DFT results

| Compound | Space group | Method | Result |
|---|---|---|---|
| Ag3Cl2F3 | Cm | r²SCAN | mean Bader charge (Ag) 0.97 e; mean Bader charge (Cl) -0.43 e; mean Bader charge (F) -0.68 e |
| B₂Mg₃Mn₃O₁₀ | No. 1 | r2SCAN+U | mean Bader charge (Mg) 1.76 e; mean Bader charge (Mn) 1.72 e; mean Bader charge (B) 2.41 e; mean Bader charge (O) -1.53 e |
| NSc₂ | No. 186 | r²SCAN | mean Bader charge (Sc) 1.20 e; mean Bader charge (N) -2.07 e |
| AsBa₆Sb₂Te | No. 14 | r2SCAN+rVV10 | mean Bader charge (Ba) 1.23 e; mean Bader charge (Sb) -1.97 e; mean Bader charge (As) -1.92 e; mean Bader charge (Te) -1.54 e |
| BiCs₅H₂ | No. 63 | r2SCAN+rVV10 | mean Bader charge (Cs) 0.67 e; mean Bader charge (Bi) -1.84 e; mean Bader charge (H) -0.76 e |
| BaBiKO₆Po | No. 11 | r²SCAN | mean Bader charge (K) 0.86 e; mean Bader charge (Ba) 1.61 e; mean Bader charge (Bi) 2.13 e; mean Bader charge (Po) 2.86 e; mean Bader charge (O) -1.24 e |
| Ga₄GeSe₇ | No. 7 | r2SCAN+rVV10 | mean Bader charge (Ga) 1.06 e; mean Bader charge (Ge) 0.73 e; mean Bader charge (Se) -0.71 e |
| As₂O₈ScY | No. 119 | r²SCAN | mean Bader charge (Y) 2.32 e; mean Bader charge (Sc) 2.22 e; mean Bader charge (As) 2.84 e; mean Bader charge (O) -1.28 e |